rVV10 run on C₁₀H₄Br₂N₄S₄ in No. 14, P = 2 GPa (remark: without LO-TO splitting) finished: highest Γ-point phonon frequency = 3170 cm^-1